| Formula | Symmetry | System | Theory | Remark | Surface formation energy [J/m^2] |
|---|---|---|---|---|---|
| CoFe4Ga2(0001) surface | R-3m | 5.8 Å film | HSE | doubtful: it includes the strain energy of another functional's geometry | 1.8 |